- orthorhombic ErNiGe2 [#63]: r2SCAN mean Bader charge (Er) 1.65 e, mean Bader charge (Ni) -0.60 e, mean Bader charge (Ge) -0.52 e
- monoclinic (H3O)2SO4·6H2O [#9]: r2SCAN+rVV10 mean Bader charge (H) 0.65 e, mean Bader charge (S) 4.07 e, mean Bader charge (O) -1.31 e